Simulation summary

Within DFT-HSE06, tetragonal Zr₂Ag in I4/mmm is found to have an a-axis length of 3.256 Å and a cell length c of 12.140 Å. Experiment gives Zr2Ag (I4/mmm) a = 3.246, c = 12.004 Å (MoSi2 type).